{"formula": "AuPd3Sb6Te2", "sg": "R-3", "xc": "r²SCAN", "ρλ product along the least favorable axis [×10⁻¹⁶ Ω m²]": 20.6}
{"formula": "InZrHf2", "sg": "I4/mmm", "xc": "r²SCAN", "ρλ product along the least favorable axis [×10⁻¹⁶ Ω m²]": 45.2}
{"formula": "Ti5RhS10", "sg": "P-1", "xc": "r²SCAN", "ρλ product along the least favorable axis [×10⁻¹⁶ Ω m²]": 50.4}
{"formula": "Bi3Rh2Mg8", "sg": "Cmmm", "xc": "r²SCAN", "ρλ product along the least favorable axis [×10⁻¹⁶ Ω m²]": 57.9}
{"formula": "Ga3Zn4Mg2", "sg": "P-1", "xc": "r²SCAN", "ρλ product along the least favorable axis [×10⁻¹⁶ Ω m²]": 15.0}
{"formula": "Sr3CaY3Se8", "sg": "R-3m", "xc": "r2SCAN+rVV10", "ρλ product along the least favorable axis [×10⁻¹⁶ Ω m²]": 48.1}
{"formula": "Ga4RhCa", "sg": "Cmcm", "xc": "r²SCAN", "ρλ product along the least favorable axis [×10⁻¹⁶ Ω m²]": 20.0}
{"formula": "RuCuF5", "sg": "Imm2", "xc": "r²SCAN", "ρλ product along the least favorable axis [×10⁻¹⁶ Ω m²]": 155, "transport spin polarization [%]": -100}